{"compound": "bare (100) face of copper", "system": "tricarbonyl(trimethylenemethane)ruthenium adsorbed, 1.01 nm² cell", "method": "RPBE//r²SCAN+rVV10", "remark": "not checked against measurements; the adsorbed molecule has a nearly broken bond", "energy change on adsorption of the intact molecule (negative if bound) [eV]": 0.77}
{"compound": "bare (0001) face of ruthenium", "system": "HfCl4 adsorbed on a full inhibitor layer of CF3C2H4SH (bound by CF3C2H4SH → C3H4SF3* + ½ H2; 5.7 per nm²), less one molecule per cell,, 1.57 nm² cell", "method": "rev-vdW-DF2//r²SCAN+rVV10", "remark": "not checked against measurements; the reference layer relaxed to a lower form", "energy change on adsorption of the intact molecule (negative if bound) [eV]": -0.27}
{"compound": "W(110), with half a layer of O in threefold hollows (2×1)", "system": "tetrakis(dimethylamido)hafnium adsorbed on a full inhibitor layer of butanethiol (bound by BuSH → C4H9S* + ½ H2; 5.3 per nm²), 1.70 nm² cell", "method": "rev-vdW-DF2//r²SCAN+rVV10", "remark": "not checked against measurements", "energy change on adsorption of the intact molecule (negative if bound) [eV]": -0.51}
{"compound": "TiN (100), bare", "system": "MoO2Cl2 adsorbed on a full inhibitor layer of 1,3-diisopropylimidazol-2-ylidene (bound by IiPr → C9H15N2* + ½ H2; 1.7 per nm²), 1.78 nm² cell", "method": "rev-vdW-DF2//r²SCAN+rVV10", "remark": "not checked against measurements; its electronic state is in doubt", "energy change on adsorption of the intact molecule (negative if bound) [eV]": -3.33}